Simulation summary

SevenNet-0 (machine-learned potential) run on GaBiO3 (P6_3/mmc, #194) finished: lowest optical phonon at the zone centre (negative if imaginary) = 52.02 cm⁻¹